Computed values

- VMnIrNi (Pmmm), neutral missing Ni atom, 32-atom cell, chemical potentials of the pure elements: LDA (remark: doubtful) formation energy 2.99 eV
- ScCu2O4 (I4_1/a), neutral missing O atom, 28-atom host supercell: HSE density of states within about 0.4 eV of the Fermi level 0.045 states/eV per atom, spin polarisation near the Fermi level 16.97 %, net spin moment of the cell 6 μB, largest spin moment on one atom 0.712 μB
- NaTl2CrCl6 (P-3m1), (11-20) surface, 13.8 Å film: vdW-DF largest spin moment on one atom 2.944 μB
- Ti2RhPtCu2Al2 (P-4m2), neutral Rh-on-Al antisite, 32-atom cell: HSE03 density of states within about 0.4 eV of the Fermi level 0.505 states/eV per atom
- MoAl5 (R-3c), Ni at the Al position (next to 9 Al and 3 Mo), 1 out of 40: r²SCAN density of states within about 0.4 eV of the Fermi level 0.224 states/eV per atom
- VGa2Al8 (P-1), Tl at the Ga position, 1 out of 6: r²SCAN+SOC density of states within about 0.4 eV of the Fermi level 0.398 states/eV per atom
- wurtz-stannite Cu2CdSiSe4, O at the Se position (site 2 of 3), 1 out of 16: DD-RSH-CAM calculated widest gap near the Fermi level 2.003 eV, calculated gap between filled and empty levels 2.003 eV
- InGa2P2Sb (Cm), neutral missing Ga atom (next to 2 P and 2 Sb), 36-atom cell, chemical potentials of the pure elements: r²SCAN (remark: doubtful) formation energy 3.03 eV
- Bi2Sb4Se9 (P-1): r²SCAN+D3(BJ) formation energy -0.33 eV/atom
- TiCoSi (P-62m), Ag at the Co position, 1 out of 9: r²SCAN density of states within about 0.4 eV of the Fermi level 0.643 states/eV per atom
- CoPd6Zn (P4/mmm): HSE largest spin moment on one atom 2.571 μB
- (010)-oriented MgCd2ZnO4 surface (C2/m), t_film = 7.9 Å: r²SCAN+rVV10 (remark: doubtful: it includes the strain energy of another functional's geometry) surface energy 1.87 J/m2
- ZrAuZn2, (110) film, about 9 Å thick, with Ag for the outermost Zn: HSE density of states within about 0.2 eV of the Fermi level 0.465 states/eV per atom
- (110)-oriented Zr2TiAu surface (P4/mmm), t_film = 4.4 Å: r²SCAN density of states within about 0.2 eV of the Fermi level 1.327 states/eV per atom
- In3NAsSb (Cm), (010) surface, 6.1 Å film: r²SCAN+SOC (remark: doubtful: it includes the strain energy of another functional's geometry) surface energy 0.54 J/m2
- LaYSc2Cu4O8 (C2/m): HSE (remark: doubtful: it includes the strain energy of another functional's geometry) energy of mixing from YScCu2O4 and LaScCu2O4 in the P-3m1 structure 1.220 meV/atom